| formula | case | functional | remark | result |
|---|---|---|---|---|
| I-terminated Ge(100)-(2×1) (one I per dimer atom) | etch step (*Ge)2(*GeI)GeI + HI(g) → (*Ge)(*GeI)GeI2 + *GeH (HI breaking the Ge-Ge back bond), 1.28 nm² supercell | RPBE//r2SCAN+rVV10 | r2SCAN+rVV10 missed its lab check on barriers; a higher saddle may lie on the way; a lower path may exist | activation barrier (from the adsorbed state) 2.88 eV; transition-state energy (relative to the separated reactants) 3.00 eV; reverse barrier 1.03 eV; overall barrier (largest rise from any state to a later one) 3.00 eV |
| NbOI2-type TaOFCl monolayer, F above / Cl below | polar initial guess, then relaxed | r2SCAN+rVV10 | not checked against measurements; it has no polar well | thickness between its outer atomic planes 3.53 Å; electrostatic potential step (vacuum above minus below) -1.079 V |
| Ge–O bond scission by HCl in water for Ge(GeH3)3–OH (a cluster model of Ge) | microsolvated by 3 additional H2O, c(preassociated etchant) = 1 mol/L, direct path without an adduct | ωB97M-V/SMD//B3LYP-D4 | this method missed its lab check; a deeper minimum may come first, from which it would be higher | gas-phase electronic part of the Gibbs energy barrier at 25 °C -45.1 kJ/mol; continuum solvation part of the Gibbs energy barrier at 25 °C 14.5 kJ/mol; zero-point part of the Gibbs energy barrier at 25 °C 0.1 kJ/mol; thermal enthalpy part of the Gibbs energy barrier at 25 °C 0.9 kJ/mol; entropic (-TΔS) part of the Gibbs energy barrier at 25 °C 53.6 kJ/mol |
| (2×1)-reconstructed Si0.5Ge0.5(100) surface with every dimer atom capped by a single H | recoil ejection of SiH from the surface, kick along the outward surface normal applied to SiH as a unit, 2 Si-Si and 1 Si-Ge surface bonds, Si 1.54 Å beneath the topmost atom, 1.22 nm² supercell, T = 0 K | RPBE on r2SCAN geometries | not checked against measurements | frozen-atom removal energy (to take neutral SiH far away with every atom frozen) 6.19 eV |